Computed values

Zr3Co2In3 (P-62m); LDA (remark: doubtful: it includes the strain energy of another functional's geometry); formation energy: -0.43 eV per atom
V3PtN (Pmmm); optB86b-vdW (remark: doubtful: it includes the strain energy of another functional's geometry); formation energy: -0.82 eV per atom
KRb3I4Br2Cl2 (P1); r²SCAN; formation energy: -1.51 eV per atom
La3N2 (R-3m); vdW-DF3-opt1; formation energy: -1.26 eV per atom
CsNaCd2Sb2 (P-3m1); LAK (remark: doubtful: it includes the strain energy of another functional's geometry); formation energy: -0.46 eV per atom
Ta2W3N5 (P-6m2); r2SCAN+D3(BJ)-ATM; formation energy: -0.65 eV per atom
Sr3SSe2 (P-3m1); PET-MAD-S 1.6 (machine-learned potential); formation energy: -2.43 eV per atom
MgSrNF (R3m); r²SCAN; formation energy: -1.88 eV per atom
SrAgAsO4 (Cmcm); MS-B86bl (remark: doubtful: it includes the strain energy of another functional's geometry); formation energy: -1.52 eV per atom
FeB-type TiSi (Pnma); TPSS; formation energy: -0.83 eV per atom; vs experimental value: formation enthalpy = -159 kJ/mol
LaScRhSi2 (I-4m2); LDA (remark: doubtful: it includes the strain energy of another functional's geometry); formation energy: -0.93 eV per atom
SrYAu2Zn2 (P-3m1); WC (remark: doubtful: it includes the strain energy of another functional's geometry); formation energy: -0.65 eV per atom
RbMgAuSe2 (P2/c); r²SCAN; formation energy: -1.11 eV per atom
Ti3Se2S4 (C2/m); HSE06+D3(BJ); formation energy: -1.49 eV per atom
KBrF2 (P6_3/mmc); PET-MAD-S 1.6 (machine-learned potential); formation energy: -1.95 eV per atom
SrGaB2S5O (P1); r²SCAN; formation energy: -1.09 eV per atom